DFT (LDA) predicts that an antiparallel bilayer of Sb2Te3 in AbCaB CbAcB stacking (sites lettered from the bottom, anions in capitals) (remark: not checked against measurements) has an interlayer gap Δz between the interfacial atomic planes of 2.732 Å, a potential step ΔV (upper minus lower vacuum) of 61.6 mV, a rigid-layer shear mode frequency of 15.4 cm⁻¹, a layer-breathing phonon frequency with the layers treated as rigid of 25.4 cm⁻¹ and a V_top − V_bottom (mean electrostatic potential at each layer's atoms) of 59.0 mV.